NbMoN2 (P-6m2)
functional: PET-OMat-S (machine-learned potential)
shear modulus (Hill average): 154.2 GPa
Young's modulus (Hill average): 398.4 GPa
elastic constant C11: 500.7 GPa
elastic constant C12: 226.2 GPa
elastic constant C13: 219.7 GPa
elastic constant C33: 531.6 GPa